DFT results

Q: What does r2SCAN+rVV10 give for MoCl5 adsorbed on a full inhibitor layer of 3-hexyne (bound by hexyne → C6H9* + ½ H2; 3.0 per nm²), less one molecule per cell, on pristine Pt(111) (1.67 nm² cell) (remark: not checked against measurements)?
A: The adsorption energy for molecular (undissociated) adsorption, negative if favourable is -2.08 eV.

Q: What does rev-vdW-DF2 give for an antiparallel bilayer of PtSe2 on HfSe2 midway between AbC AcB and AbC BaC stacking (sites lettered from the bottom, anions in capitals, strained to a common lattice) (remark: not checked against measurements)?
A: The electrostatic potential step Δφ across the slab (vacuum above minus below) is -66.8 mV.

Task: estimate the r2SCAN+rVV10 result for one HF molecule in hydrogenated amorphous silicon, with 10% H (modelled as H12Si108) (at one cell's lowest site, centred 2.43 Å from the nearest atom of the undisturbed glass, closest contact H to H 1.60 Å) (remark: not checked against measurements; a learned potential made the glass; for the intact gas, which may also react with the glass).
Answer: solution energy E_sol (gas-phase reference, negative = bound) -0.41 eV and zero-point energy correction to the solution energy 0.04 eV

Task: estimate the r2SCAN+rVV10 result for a freestanding Hf0.5Zr0.5O2 membrane with (111) faces and 4 cation layers, derived from the polar oIII polymorph (Pca2_1) (polar axis c, Hf and Zr in alternate planes, with 4 H2O taken up on each face and 1 × (H⁺ taken off on the positive face and H⁺ added on the negative face) per 45 Å² cell) (remark: not checked against measurements).
Answer: mean bond length in cation plane 1 from the P+ surface 2.160 Å, mean bond length in cation plane 2 from the P+ surface 2.141 Å, mean bond length in cation plane 3 from the P+ surface 2.140 Å and mean bond length in cation plane 4 from the P+ surface 2.141 Å

Task: estimate the ωB97M-V/SMD//B3LYP-D4 with no outer waters result for [MoO2(C3H4O3)(OH)(H2O)]⁻ in aqueous solution (distorted octahedral, singlet, ligand bound by 1 alcohol O and 1 carboxyl O; ligand, in any protonation state: L-lactate).
Answer: partial charge on Mo from IAO population analysis 1.86 e, intrinsic atomic orbital charge on the L-lactate ligand -1.16 e, mean q_IAO per oxo ligand -0.67 e, intrinsic atomic orbital (IAO) charge of the hydroxo ligand -0.44 e, sum of IAO atomic charges over the coordinated water molecule 0.08 e and highest IAO charge on any H atom 0.422 e

Task: estimate the r2SCAN+rVV10 result for the etch step (*Si)2(*SiF)GeF + F(g) → (*Si)2GeF2 + *SiF• (F• breaking the Ge-Si dimer bond, from the Ge side) on Si0.5Ge0.5(100)-(2×1) with its dimer atoms each bearing one F (at a site where one Ge atom starts bonded to F at 1.74, Si at 2.40, Si at 2.41, Si at 2.46 Å, 1.22 nm² cell) (remark: one random arrangement of the alloy).
Answer: length of the newly formed Ge-F bond in the product 1.74 Å

Task: estimate the PW6B95-D3(BJ)//ωB97X-D3(BJ) result for the reactant complex of the gas-phase ligand exchange Ru(Me-amd)2(CO)2 + Al(CH3)3 → Ru(Me-amd)(CH3)(CO)2 + Al(Me-amd)(CH3)2 (singlet; Me-amd: N,N'-dimethylacetamidinate) (remark: not checked against measurements).
Answer: H − H(separated reactants) at 298 K -99.2 kJ mol⁻¹

Q: What does RPBE//rev-vdW-DF2 give for the dissociation of adsorbed SiH2OH into adsorbed SiHOH and H on W(110)?
A: The activation energy from the adsorbed reactant is 0.02 eV.

Q: What does HSE06 on r2SCAN+rVV10 geometries give for AlN (wurtzite), Sc content 50% of cation sites ((0001) film at +1% biaxial strain, one quasi-random Al24Sc24N48 cell, lowest unconstrained path found for polarization reversal in 48 formula units)?
A: The calculated E_gap (at the transition state) is 2.5 eV.

Q: What does transition-state theory on HSE06-D3(BJ)//r2SCAN+rVV10 give for the reaction O-H* + MoCl5 → O-MoCl4* + HCl at a full inhibitor layer of trimethoxy(propyl)silane (bound by Si(nPr)(OMe)3 + H* → SiC5H13O2* + CH4O; 2.0 per nm²), less one molecule per cell, on amorphous TiO2 film surface with an areal OH density of 4.1/nm² (1.46 nm² cell, gas at 10 Pa) (remark: not checked against measurements; one patch of a glass that a learned potential made; with estimated vibrations)?
A: The log10 of the site-normalized net reaction rate in s⁻¹ at 250 °C, with competing channels neglected is 2.7, the log10 of the site-normalized net reaction rate in s⁻¹ at 400 °C, with competing channels neglected is 3.2 and the log10 of the site-normalized net reaction rate in s⁻¹ at 550 °C, with competing channels neglected is 2.5.

Q: What does r2SCAN+rVV10 give for HfO2 (polar orthorhombic Pca2₁) doped with Sr on 6.25% of the cation sublattice and charge-balanced by vacancies on 3.12% of O sites ((111) film at -2% biaxial strain, one quasi-random Hf30Sr2O62 cell)?
A: The mass density is 10.257 g/cm^3 and the effective infrared-active mode frequency is 300 cm-1.

Q: What does ωB97M-V//ωB97X-D3(BJ) give for gaseous ZnCl(OiPr) (name: chloro(isopropoxo)zinc) (remark: not checked against measurements)?
A: The VIE is 9.80 eV, the adiabatic electron affinity (EA_a) is 0.77 eV and the anion vertical electron detachment energy (VEDE) is 2.16 eV.

Q: What does PBEsol at r2SCAN's lattice give for the Mn–H complex (Mn_Ga–H_i) in wurtzite gallium mononitride (charge +1, Cs symmetry, local vibrational mode: the highest of 4, mainly a stretch of N-H)?
A: The harmonic wavenumber is 3238 cm-1.

Task: estimate the rev-vdW-DF2 result for dissociation of adsorbed N2H4 into 2 adsorbed NH2 on Mo(110) at a F precoverage of 7.1 nm⁻² (1.12 nm² cell) (remark: the layer rearranges into a higher form than its reference, and a lower one may exist).
Answer: nitrogen–nitrogen distance in the transition structure (bond being broken) 1.83 Å, magnitude of the TS imaginary frequency with the slab atoms held fixed 509 cm-1, Bader charge on the adsorbate in the transition state (net) -0.13 e and zero-point vibrational energy correction to the forward reaction barrier -0.13 eV

Task: estimate the RPBE//rev-vdW-DF2 result for the surface reaction CNC(CH2)NC(ads) → CH2CNC(ads) + CN(ads) on CH-covered Ru(0001) (7.9 CH per nm²) (1.02 nm² cell) (remark: the layer has a lower arrangement that the search missed; counts from the reactant's rearranged layer).
Answer: ΔEa,app (covered − clean), with gas-phase reference states 1.00 eV

Task: estimate the HISS result for an O vacancy near the interface of amorphous Al2O3 on β-Ga2O3(-201) (6.0 Å into the β-Ga2O3 from interface 2, at a site bonded to 4 Ga) (remark: one site in one model; a metastable level in HSE06; the same calculation in HSE06 missed its lab check).
Answer: thermodynamic transition level ε(+2/+1) relative to the β-Ga2O3 VBM 4.87 eV and thermodynamic transition level ε(+1/0) relative to the β-Ga2O3 VBM 3.50 eV

Task: estimate the harmonic transition-state theory on RPBE//rev-vdW-DF2 result for the dissociation of adsorbed MoCl5 into adsorbed MoCl4 and Cl on H-covered, Si-terminated tetragonal MoSi2(112) (7.3 H nm⁻²) (1.24 nm² cell) (remark: the layer rearranges into a higher form than its reference, and a lower one may exist; it may split as it lands; the surface itself rearranges; may be too fast, as any rise to the separated fragments isn't counted).
Answer: log10 of the rate constant of the forward reaction in s⁻¹ at 200 °C 5.4, log10 of the rate constant of the forward reaction in s⁻¹ at 300 °C 6.6 and log10 of the rate constant of the forward reaction in s⁻¹ at 400 °C 7.4

Q: What does r2SCAN+rVV10 give for the reaction N-H* + MoCp2H2 → N-MoH(C5H5)2* + H2 (MoCp2H2 = bis(cyclopentadienyl)dihydridomolybdenum) at a full inhibitor layer of acetylacetone (enol) (bound by Hacac + NH2* → C5H7O2* + NH3; 3.4 per nm²), less one molecule per cell, on amorphous Si3N4 surface with 4.3 NH2 nm⁻² and 4.3 NH nm⁻² (1.16 nm² cell) (remark: not checked against measurements; a spectator ligand has slipped on or left its metal; an unconfirmed saddle; its edge-sharing tetrahedra may be unusually reactive; one patch of a glass that a learned potential made; the slab has a lower form)?
A: The ETS relative to the separated reactants is 2.67 eV, the transition-state energy relative to the adsorbed state is 3.42 eV and the ΔE‡ shift of the TS level by the inhibitor (inhibited − uninhibited, best site on each) is 0.85 eV.

Task: estimate the PBEsol on r2SCAN+rVV10 geometries result for (Al, Nb) co-doped SrTiO3 perovskite (1 Al and 1 Nb on Ti sites per 4 f.u.) (lowest arrangement found, stress-free, space group P4/m, pseudocubic axes a ≤ b ≤ c) (remark: not checked against measurements).
Answer: average oxygen Born charge along a -2.92 e, average Born effective charge of O along the b axis -2.92 e and avg. O Born effective charge (BEC, cc component) -2.94 e

Q: What does transition-state theory on RPBE//r2SCAN+rVV10 give for the etch step (*Si)2(*SiCl)Si• + CH3F(g) → (*Si)2(*SiCl)SiF + CH3(g) (the dangling bond taking F from CH3F) on dimerized Si(100)-(2×1) with one terminal Si-Cl bond per dimer atom (1.18 nm² cell) (remark: r2SCAN+rVV10 missed its lab check on barriers; semilocal DFT tends to lower or remove radicals' barriers)?
A: The log10 of the elementary-step rate per free surface site in s⁻¹ from the gas at p = 1 Torr and T = 25 °C is -8.4, the log10 of the elementary-step rate per free surface site in s⁻¹ from the gas at p = 1 Torr and T = 250 °C is -3.3 and the log10 of the elementary-step rate per free surface site in s⁻¹ from the gas at p = 1 Torr and T = 600 °C is -0.3.

Q: What does HSE06 give for a stack of orthorhombic Hf0.5Zr0.5O2 between W(001) electrodes (interface 2) (remark: one small model of the interface; this method failed its lab check)?
A: The ΦBn = EC(oxide) − EF(metal) is 1.59 eV.

Q: What does PBEsol give for cubic copper (Fm-3m, No. 225) (in tension along [110], other stresses relaxed) (remark: not checked against measurements)?
A: The engineering tensile strain at peak stress is 7.5 %.

Q: What does scalar-relativistic r2SCAN give for an isolated neutral V–Hg atom pair (lowest electronic state found)?
A: The highest occupied molecular orbital (HOMO) energy at r = 0.3 Å is -5.69 eV, the highest occupied molecular orbital (HOMO) energy at r = 0.35 Å is -5.24 eV, the highest occupied molecular orbital (HOMO) energy at r = 0.4 Å is -3.49 eV, the highest occupied molecular orbital (HOMO) energy at r = 0.45 Å is -3.70 eV, the highest occupied molecular orbital (HOMO) energy at r = 0.5 Å is -3.58 eV and the highest occupied molecular orbital (HOMO) energy at r = 0.6 Å is -3.88 eV.

Task: estimate the rev-vdW-DF2 result for NH3 adsorbed on Rh(111) precovered with 1.3 acac per nm² (1.57 nm² cell, acac: acetylacetonate).
Answer: total net Bader charge summed over the adsorbate atoms 0.21 e, adsorption-induced work function shift Δφ -0.38 eV and maximum harmonic vibrational wavenumber of the adsorbate 3440 cm-1